Simulation summary

## amorphous InGaZnO4 (cooled at 3 K/ps), O atom (bonded to 1 In and 2 Ga; 3.23 Å from the defect) at an O vacancy holding one H (charge +1; as H on metal; the missing O was bonded to 2 In and 1 Zn; nearest metals Zn at 1.8 Å, In at 2.1 Å, In at 2.1 Å, Ga at 3.3 Å and Zn at 3.5 Å)
LAK on r2SCAN geometries results
remark: such values missed their lab check; a learned potential made the glass
¹⁷O QCC (C_Q): 4.64 MHz